CuAuGa2O4 (copper gold gallium oxide) (P-6m2) by HSE06 -> calculated E_g 1.49 eV
GaHfSe3 (gallium hafnium selenide) (P-3m1) by r²SCAN+rVV10 -> shear modulus 23 GPa, elastic modulus 56 GPa